Computed values

LiRbK2OI2 [I4mm] was studied in SCAN+rVV10 (remark: doubtful), where its hole effective mass (harmonic mean over directions) equals 1.722 mₑ.
In5As3S2O [Pmm2] was studied in r2SCAN+D4, where its hole effective mass (harmonic mean over directions) equals 0.270 mₑ.